We ran r2SCAN+rVV10 on PdFrH (Cmcm) and found that its distance to the next valence band is 0.06 eV. When Sc2Cu2Ga (P4/mbm) is calculated with r2SCAN, the mean Bader charge (Sc) is 1.54 e, the mean Bader charge (Cu) is -1.17 e and the mean Bader charge (Ga) is -0.73 e. We ran r2SCAN+U on PuAgCl₆ (R3̄) and found that its mean Bader charge (Ag) is 0.77 e, its mean Bader charge (Pu) is 2.29 e and its mean Bader charge (Cl) is -0.51 e. When Ag₃SbSe₄ (Pmn2₁) is calculated with r2SCAN+rVV10, the band centre from the valence band top (filled shells, Se 4p) is -2.91 eV.